Calculated properties

| compound | symmetry | system | method | remark | result |
|---|---|---|---|---|---|
| hydroxylated wurtzite ZnO(0001) (5.6 bridging OH/nm²) | - | N atom (bonded to 2 C and Hf; one of 2 alike) of intact adsorbed Hf(NMe2)4, 0.92 nm⁻² coverage | HSE06 ΔSCF on r2SCAN+rVV10 geometries | its lab check passed, but had no case like this; the slab has an unscreened polarization field; the slab's own field lowers the top's lines by roughly 0.2 eV against the substrate's; a bond of the surface opens | N 1s binding energy (referenced to the vacuum level of the adsorbate-free surface, calibrated to one measured line) 400.27 eV |
| a single Pd adatom on Mo(211) | - | - | transition-state theory on PBEsol with r2SCAN+rVV10's prefactor | the same calculation in r2SCAN+rVV10 missed its lab check on barriers | surface-diffusion hop rate per path, lowest-barrier direction, 25 °C 1.7e+07 s⁻¹; surface-diffusion hop rate per path, lowest-barrier direction, 100 °C 1.7e+08 s⁻¹; surface-diffusion hop rate per path, lowest-barrier direction, 250 °C 2.3e+09 s⁻¹; surface-diffusion hop rate per path, lowest-barrier direction, 400 °C 9.6e+09 s⁻¹ |
| surface reaction AlCl3(ads) → AlCl2(ads) + Cl(ads) on Al/Co-terminated CoAl(110) initially covered with CH2CHCH2 at 3.3 per nm² | - | A = 0.91 nm² | harmonic transition-state theory on rev-vdW-DF2 | this method missed its lab check on clean surfaces' barriers; the barrier may be too high, as the path starts above the reactants' lowest state; the saddle has no imaginary mode on a rigid slab; the layer rearranges into a higher form than its reference, and a lower one may exist; may be too fast, as any rise to the separated fragments isn't counted | log10 k_f(200 °C) in s⁻¹ 5.5; log10 k_f(300 °C) in s⁻¹ 6.7; log10 k_f(400 °C) in s⁻¹ 7.6; common logarithm of the reaction probability per surface collision from the gas phase at 300 °C, layer blocking not included 0.0 |
| a-In–Ga–Zn–O with cation ratio In:Ga:Zn = 3:1:1 | - | Ga atom (bonded to 4 O at 1.81 to 1.91 Å), quenched sample no. 5, free of defects | LAK on r2SCAN geometries | such values missed their lab check; a learned potential made the glass | quadrupole interaction constant C_Q of the ⁷¹Ga nucleus 19.0 MHz |
| amorphous W39Si23N38 with one W atom replaced by V | - | site average | RPBE on r2SCAN geometries | not checked against measurements; a learned potential made the glass; sites were chosen for an easy hop of the host's atom | solute–vacancy binding energy for an adjacent W vacancy (positive = attraction) -0.19 eV; E_m (hop into adjacent W vacancy) 0.87 eV; relative activation energy for vacancy hopping vs W (barrier difference less binding) -0.23 eV |
| polar orthorhombic (Pca21) ZrO2 with Y on 12.5% of the cation sites and W on 6.25% of the cation sites | - | stress-free, one quasi-random Zr26Y4W2O64 cell, uniform polarization reversal through the tetragonal structure | r2SCAN+rVV10 | the tetragonal structure is distorted | volume per cation site (TS) 34.82 Å3; computed electronic band gap (at the transition state) 2.94 eV |
| c-BN | - | interstitial B (B(i)), spin-polarized, total moment 0 μB at charge state +3 and 1 μB at charge state +2 | r²SCAN | one charge is never the lowest (negative U) | ΔQ (+3/+2) 2.40 amu^½ Å; maximum atomic displacement between charge states +3 and +2 0.66 Å |
| amorphous In-Zn oxide (In:Zn = 1:5) | - | O atom (neighbours Zn at 1.89 Å (which has 3 O), Zn at 1.98 Å (4 O), Zn at 2.13 Å (4 O), Zn at 2.15 Å (4 O); 1.61 Å from the defect) at an O vacancy (charge +2; the missing O was bonded to 4 Zn; nearest metals Zn at 1.9 Å, Zn at 1.9 Å, Zn at 2.1 Å, Zn at 2.3 Å and Zn at 3.4 Å) | r2SCAN with a full core hole | such values missed their lab check; a learned potential made the glass; includes a lasting rearrangement of the glass | shift in the O K-edge absorption threshold with respect to the same atom without the defect 0.15 eV; centre-of-gravity shift of the O K-edge absorption spectrum with respect to the same atom in the defect-free cell -0.25 eV |
| antipolar orthorhombic (Pbca) ZrO2 with Gd on 12.5% of the cation sites and compensating vacancies on 3.12% of the O sites | - | clamped to the polar phase's (001) plane at -2% biaxial strain, in its own lowest orientation, one quasi-random Zr28Gd4O62 cell | r²SCAN | not checked against measurements | energy relative to the monoclinic film -14.8 meV per formula unit |
| a-In–Ga–Zn–O with cation ratio In:Ga:Zn = 1:2:1 | - | O atom (of a hydroxyl; neighbours Ga at 1.88 Å (which has 4 O), In at 2.11 Å (4 O); H at 1.005 Å; 1.0 Å from the defect) at interstitial H (charge +1; as a hydroxyl; nearest metals Ga at 2.4 Å, Ga at 2.5 Å, In at 2.6 Å, Ga at 2.7 Å and In at 3.0 Å) | HSE06 ΔSCF on r2SCAN geometries | a learned potential made the glass; without the cell's charged background, about 0.2 eV higher per unit of positive charge | O 1s core-level binding energy shift relative to the O average in the defect-free film 1.57 eV |
| Sb cluster of 4 atoms on the hydroxylated α-Al2O3(0001) surface, with 15.3 bridging OH per nm² | - | most stable cluster geometry obtained, surface reaction not included | PBEsol | the same calculation in r2SCAN+rVV10 missed its lab check; a cluster changed between flat and heaped in this method; the flat form isn't level | E_b = [n E_adatom/slab − E_cluster/slab − (n − 1) E_slab]/n 2.10 eV; adatom detachment energy (one atom, final state an isolated adatom) 3.32 eV; cohesive energy per atom of the adsorbed cluster, including its bonding to the surface, vs. free atoms (positive = bound) 2.69 eV; fragmentation energy into adsorbed clusters of 2 and 2 atoms 2.94 eV |
| SiBrI3* → SiBrI2* + I* on the Si/Ti-terminated C54-TiSi2(131) surface (lattice parameters a < b < c) | - | - | harmonic transition-state theory on optB88-vdW//rev-vdW-DF2 | the same calculation in rev-vdW-DF2 missed its lab check on barriers; it probably has a faster way to split; an earlier saddle may be higher; a reactant or product has no intact minimum; further bonds break past the saddle | log10 of the site-normalized backward rate constant in s⁻¹ at unit coverages, 300 °C 2.5 |
| the aqueous cleavage of the Si-C bond of Si(OH)3-CH3 (a cluster model of a low-k organosilicate) by acid hydrolysis with H3O⁺ | - | 4 further explicit waters, etchant at 1 mol/L, dissociative path | PBE0-D3(BJ)/SMD//B3LYP-D4 | this method missed its lab check; no saddle was found, so a constrained structure stands in for it; probably too high, as the hydronium must stay beside the bond | free energy of TS3 with respect to the isolated reactants at 25 °C for Si–O bond formation with 2 hydrogen transfers 142.1 kJ/mol |
| germanium-doped GaP (F-43m) with a dopant concentration of 7.7×10²⁰ atoms/cm³ (3.12% of the gallium replaced) | - | periodic charge-neutral doping, pristine r2SCAN lattice constants, SOC not included | TASK on r2SCAN geometries | not checked against measurements; its carriers are neither clearly free nor bound | valence-band shift ΔE_v relative to the undoped crystal, aligned at the host cores -0.025 eV; Bloch spectral weight of the VB edge 100 %; projection of the VBM state onto Ge 0.5 %; valence band edge spin splitting (minority minus majority) 0.010 eV |
| the gas-phase reaction Ru(CO)4 → Ru(CO)3 + CO | - | - | a collision-limit estimate on ωB97M(2)//PBE0-D3(BJ) | not checked against measurements | maximum possible log10 k∞ at 200 °C, k∞ in s⁻¹ -0.8 |
| the reactant complex of the gas-phase ligand exchange Rh(EtCp)(cod) + AlH3 → RhH(cod) + AlH2(EtCp) | - | singlet; cod: 1,5-cyclooctadiene | r2SCAN-D4//ωB97X-D3(BJ) | not checked against measurements | H − H(separated reactants) at 298 K -51.8 kJ/mol |
| antipolar o-Hf0.5Zr0.5O2 (100) film (Pbca, freestanding, 6 cation layers thick) | - | indexed using lattice parameters 10.0, 5.2 and 5.1 Å, alternating planes of hafnium and zirconium, uptake of 1 HCl per 27 Å² cell on each face | LDA on r2SCAN+rVV10 geometries | not checked against measurements; the bare film is only metastable | adsorption energy per HCl relative to the bare film (negative if favorable) -2.328 eV |
| S(ads) on the Cu (100) facet | - | most favorable site, 1.7 S atoms nm⁻² | rev-vdW-DF2 | this method missed its lab check on pure metals | S adsorption energy E_ads referenced to gas-phase H2S minus H2 (negative values are exothermic) -1.84 eV |
| amorphous GeS2 with one added Co atom | - | ensemble mean over amorphous models, lowest-energy site in each | HSE06 on r2SCAN geometries | not checked against measurements; a learned potential made the glass; the guest binds to a flaw of the glass in some cells; charge or spin leaves the guest in some cells; an electronic state is unsure; inside a band | (3+/2+) thermodynamic transition level above the valence band edge -0.64 eV |
| amorphous ternary oxide containing gallium and zinc in a mole ratio of 5 to 1 | - | O atom (bonded to 2 Ga and 1 Zn; 3.43 Å from the defect) at an O vacancy with one H 2.4 Å away (charge -1; as H on metal; the missing O was bonded to 2 Ga and 1 Zn; the metals nearest to the vacant site are Ga at 1.5 Å, Zn at 1.7 Å, Ga at 2.1 Å, Ga at 2.6 Å and Ga at 2.9 Å) | r²SCAN | such values missed their lab check; a learned potential made the glass; metals trap two of the electrons | ¹⁷O quadrupole coupling constant (C_Q) -5.26 MHz; asymmetry parameter η of the electric field gradient tensor 0.79 |
| RhAl | #221 | vacancy-assisted Ir migration, Rh-site substitutional–vacancy pair, vacancy also on the Rh site | RPBE on r2SCAN geometries | the same calculation in r2SCAN missed its lab check | activation energy of diffusion at a fixed vacancy concentration 3.77 eV |
| aqueous reaction Si(OH)3-NH2 + HF2⁻ (Si–N scission, SiN_x cluster model) | - | 1 further explicit water, etchant at 1 M, a competing associative pathway, the lowest found being a different one | LC-ωPBE-D3(BJ)/SMD//B3LYP-D4 | this method missed its lab check; with so few waters the barrier may be far off; ωB97M-V's Si-N barriers are far below those from measured etch rates | Gibbs free energy barrier at 25 °C (largest rise from the reactants or any preceding minimum) 52.4 kJ/mol |
| CdSe | #186 | Sb on Se's site at the I2 stacking fault on (0001), charge state -1, relative to its bulk site on the lower-energy side of the polar fault | PBEsol on rescaled r2SCAN geometries (VASP) | not checked against measurements; uncertain by about 0.01 eV from the potential step across the fault | E_site (cubic stacking, 0.4 Å from the fault midplane toward the anion face) 0.007 eV; E_seg (cubic stacking, 3.1 Å from the fault midplane toward the cation face) -0.006 eV |
| substitutional As on the Ta site 0.9 Å below the N-terminated ε-TaN(10-11) surface | - | relaxed As position: off-site | rev-vdW-DF2 | metastable, as a structure with a displaced host atom lies lower | h_As above the clean-surface top atomic plane 0.12 Å; off-site relaxation distance of arsenic 1.64 Å; nearest-neighbor As–N distance 2.05 Å; nearest-neighbor As–Ta distance 2.64 Å; partial charge on As from Bader analysis -0.13 e; maximal displacement magnitude among host atoms 1.15 Å |
| [GeOF(OH)]²⁻(aq) | - | trigonal pyramid, spin singlet | ωB97M-V/SMD//B3LYP-D4 with no outer waters | - | Ge–F Wiberg bond index 0.43; Wiberg bond order between Ge and the oxo ligand 1.07; Wiberg bond index (WBI) between Ge and the hydroxo ligand 0.59 |
| gaseous TaO(NH2)2 | - | name: diamidooxotantalum | binary-encounter-Bethe (BEB) theory on G0W0 levels//ωB97X-D3(BJ) | not checked against measurements | maximum total electron-impact ionization cross section 12.6 Å²; peak position of the electron-impact ionization cross section 76 eV |
| the reaction SiBr4* → SiBr3* + Br* on Si-terminated Mo3Si(110) precovered with 11.8 Si per nm² | - | 1.35 nm² cell | harmonic transition-state theory on RPBE//rev-vdW-DF2 | the saddle is mainly another motion than the bond's breaking | log10 of the reactive sticking coefficient at 300 °C -11.2 |
| reactant complex of the gas-phase abstraction Co(acac)2 + CH3 → Co(CH3C(O)CHC(CH2)O)(acac) + CH4 | - | quintet; acac: acetylacetonate | ωB97X-D3(BJ) | - | scissile C–H bond distance 1.10 Å; MBO of the C–H bond that breaks in the reaction 0.95; separation of the carbon and hydrogen atoms between which the reaction forms a bond 4.08 Å; Mayer bond order for the carbon–hydrogen bond established in the course of the reaction 0.00 |
| V2N | P-31m | dissolved Fe, rich limits set by the pure elements or spontaneous vacancies, ignoring other compounds | optB86b-vdW on r2SCAN geometries | the same calculation in r2SCAN missed its lab check | activation energy for V-vacancy-mediated diffusion at equilibrium under V-rich conditions, referenced to the most stable site 4.93 eV; equilibrium E_a for V-vacancy-assisted diffusion from the ground-state site, N-rich 3.29 eV |
| V_O defect in amorphous InGaZnO4 generated with a cooling rate of 3 K/ps | - | site average | HSE06 | a learned potential made the glass; not checked against measurements; the RPA puts such levels lower in energy; leaves out sites that trap nothing, so probably too deep for the whole film; some of its traps are shallow in r2SCAN, and may ionise in a larger cell | (2+/0) thermodynamic transition level below the conduction band edge -0.18 eV; +2/0 defect level depth below the conduction band edge (positive = below E_C), after any hop to a lower-energy site in each charge state -0.26 eV |
| elementary step CH3CH(CH3)OH* → CH3CH(CH3)O* + H* on CH2CHCH2-covered Rh(111) with 3.0 preadsorbed CH2CHCH2 per nm² | - | A = 1.01 nm² | RPBE//rev-vdW-DF2 | the reactant is unbound in this method, so this means little | barrier height from the adsorbed reactant to the transition state 1.18 eV |
| originally bare rutile-type SnO2(110) slab with 4.7 O nm⁻² removed and 2 F added in place of each | - | cell area 1.29 nm² | r2SCAN+rVV10 | sensitive to the slab's thickness | vacuum level offset between the modified and unmodified surfaces (modified minus unmodified), referenced to the bulk-like region of the slab 1.60 eV |